[HISS] single absorbed water molecule in amorphous InGaZnO₄ (as H2O or 2 OH), Fermi level at the conduction band minimum, against water vapour (remark: a learned potential made the glass; not checked against measurements, and a related check on crystals missed; without dispersion): standard deviation over sites beside voids of the formation energy (charge 0, as two hydroxyls) = 0.38 eV, standard deviation over sites beside voids of the formation energy (charge 0, as a whole molecule) = 0.25 eV